r2SCAN on HSE06 geometries predicts that an interstitial vanadium atom in diamond cubic Si (charge +2, spin 3/2, about Td symmetry, nucleus: V with 10 Si at 2.47 to 2.76 Å, part of the defect and with the most spin) (remark: not checked against measurements) has a quadrupole coupling eQVzz/h of ⁵¹V of 0.00 MHz.